DFT-PBEsol predicts that Cr on the Cu site (Cr_Cu) in tetra-auricupride (AuCu) (1 of 16 replaced) has a D(E) averaged from about 0.4 eV below to about 0.4 eV above E_F of 0.332 states/eV per atom, a DOS spin polarization near E_F of 5.05 %, a total spin magnetic moment of the cell of 3.732 μ_B and a maximum local spin moment of 3.415 μ_B.